Calculated properties

Crystal, Symmetry, System, Theory, Remark, Result
ZnSeO3, Pnma, interstitial H, r²SCAN with HSE06 band edges, -, no. of unpaired electrons for defect charge +1 0.00; no. of unpaired electrons for defect charge 0 1; no. of unpaired electrons for defect charge -1 0.00
tetragonal La₃Ta₂N₅Se₂, #139, "(101) surface, a half layer of La termination above N", r2SCAN, -, specific surface energy 1.14 J/m^2
trigonal calcium niobium oxide Ca₅Nb₄O₁₅, #164, "(0001) surface, Ca termination above 3 O", r2SCAN, -, occupied surface-state energy relative to the VBM 0.27 eV; isotropic surface stress f (tensile positive) -0.5 N/m
monoclinic OsSbS, #14, "(001) surface, Sb termination above S, from the bulk band edges", HSE06, -, valence band maximum below the vacuum level 5.15 eV
monoclinic calcium silver scandium sulfide CaAgScS₃, #11, "Ca_Sc defect, in the growth environment that most promotes this defect", r²SCAN with HSE06 band edges, -, ΔH_f (E_F = E_VBM + E_g/2) 0.03 eV
orthorhombic CuGaSeS, #24, Cu_Ga defect, r²SCAN with HSE06 band edges, further charges may be stable, no. of unpaired electrons for defect charge 0 2; no. of unpaired electrons for defect charge -2 0.00
wurtzite GaN, #186, Sr_Ga defect, r²SCAN with HSE06 band edges, further charges may be stable, "ZPL (e⁻ capture at q = 0) 2.28 eV; reorganisation energy λ for electron capture by a centre of charge 0 0.52 eV; ⟨ħω⟩ (e⁻ capture, initial q = 0) 55 meV; lower bound on the Huang–Rhys factor S for electron capture in charge state 0 9.4; classical barrier for nonradiative electron capture in the 0 charge state 1.51 eV; peak photon energy emitted if electron capture by the 0 charge state is radiative 1.76 eV"
Ba2HfTiO6, P4mm, Hf vacancy, r²SCAN with HSE06 band edges, further charges may be stable, trap level E_t − E_v (2+/+) 0.39 eV; trap depth E_c − E_t (2+/+) 3.67 eV; trap level E_t − E_v (+/0) 0.99 eV; trap depth E_c − E_t (+/0) 3.07 eV; trap level E_t − E_v (0/4-) 1.12 eV; trap depth E_c − E_t (0/4-) 2.93 eV
monoclinic uranium molybdenum silicide U₂Mo₃Si₄, #14, "(001) surface, U termination above 2 Si", r2SCAN, -, work function φ 3.26 eV
monoclinic Ca₃Ge₂P₄, #14, "(100) surface, Ca (out of CaGe) termination above a half layer of P, Ge, 2 Ca, Ge (out of CaGe) and P", r2SCAN, -, "Ca surface-atom displacement along the outward normal, referenced to the slab center -0.54 angstrom"
CaCrP2O7, P-1, "(001) surface, ending in O over O, from the bulk band edges", HSE06, -, electron affinity 2.05 eV
orthorhombic SbO(AsO₄), #19, As_Sb defect, r²SCAN with HSE06 band edges, -, "ZPL (e⁻ capture at q = +1) 2.88 eV; reorganisation energy λ for electron capture by a centre of charge +1 1.31 eV; ⟨ħω⟩ (e⁻ capture, initial q = +1) 59 meV; lower bound on the Huang–Rhys factor S for electron capture in charge state +1 22.2; classical barrier for nonradiative electron capture in the +1 charge state 0.47 eV; peak photon energy emitted if electron capture by the +1 charge state is radiative 1.57 eV"
wurtz-kesterite Li₂CoSnS₄, -, "(011) surface, 0.5 Li (out of LiS) termination above S, from the bulk band edges", HSE06, -, valence band maximum below the vacuum level 6.56 eV
rhombohedral lithium tantalum niobium oxide Li₄Ta₃NbO₁₂, #146, "V_O defect, 9b site (0.05, 0.34, 0.61)", r²SCAN with HSE06 band edges, further charges may be stable, full width at half maximum of the emission band at 300 K for hole capture at charge +1 0.70 eV
orthorhombic europium bismuth sulfide Eu₂BiS₄, #62, "(001) surface, S termination above S and Eu", r2SCAN, -, isotropic surface stress f (tensile positive) 0.5 N/m
TiSi2, Fddd, "Mo migration by the vacancy mechanism, C54, on Ti's site, paired with a vacancy of Ti", r2SCAN, "In r2SCAN the search met a form with two or more host atoms on other elements' sites, 1.2 eV under the path's top", E_mig for 3D diffusion 5.07 eV
orthorhombic strontium carbide Sr₂C₃, #43, "(010) surface, Sr termination above C", r2SCAN, -, specific surface energy 0.66 J/m^2
cubic Hf-Ta-Cr compound HfTaCr₄, #216, "(100) surface, Hf termination above 2 Cr and, on the other side, 2 Cr termination above Ta", r2SCAN, -, average surface energy of the two slab faces 3.41 J/m^2; azimuthally averaged mean surface stress (tensile > 0) 3.5 N/m
cubic C, #227, Mg_C defect, r2SCAN, -, trap level E_t − E_v (+/0) 0.88 eV; trap level E_t − E_v (0/-) 1.68 eV; trap level E_t − E_v (-/2-) 2.50 eV
monoclinic NaZnPO₄, #14, "N_O defect, Wyckoff position 4e (0.31, 0.64, 0.09), at the chemical potential limit most favorable to the defect", r²SCAN with HSE06 band edges, -, ΔH_f (E_F = E_VBM + E_g/2) 2.39 eV
monoclinic strontium palladium oxide Sr₆Pd₅O₁₅, #5, "N_O defect, 2b site (0, 0.32, 0.5)", r²SCAN with HSE06 band edges, -, no. of unpaired electrons for defect charge +1 0.00; no. of unpaired electrons for defect charge 0 1; no. of unpaired electrons for defect charge -1 0.00
orthorhombic thorium molybdenum boride ThMoB₄, #65, "(110) surface, 2 B termination above Th", r2SCAN, -, isotropic surface stress f (tensile positive) 2.5 N/m
tetragonal calcium zirconium vanadium oxide CaZrV₂O₈, #119, Al_Zr defect, HSE06, -, trap level E_t − E_v (0/-) 1.02 eV; trap depth E_c − E_t (0/-) 2.96 eV
orthorhombic mercury cadmium telluride HgCdTe₂, #31, Te_Cd defect, r²SCAN+rVV10 with HSE06 band edges, -, "ZPL (e⁻ capture at q = +1) 0.56 eV; reorganisation energy λ for electron capture by a centre of charge +1 0.54 eV; ⟨ħω⟩ (e⁻ capture, initial q = +1) 10 meV; classical barrier for nonradiative electron capture in the +1 charge state 0.00 eV"